First-principles data

compound; system; theory; remark; harmonic frequency ω [cm⁻¹]
amorphous SiO2 surface carrying 4.1 × 10¹⁴ OH/cm²; "band of the Si-O stretch of OH bonded to Si (mixed with the bend of OH bonded to Si; motion of the slab's own bonds; the higher in wavenumber of 2 such; one mode per cell) at the reacting site after the step O-H* + SiMe3(OMe) → O-SiMe2(OMe)* + CH4, 1.5 nm² per periodic cell"; DFT-PBEsol; "such values missed their lab check in r2SCAN+rVV10; one small patch, and a learned potential made the glass; the product may have lower forms"; 992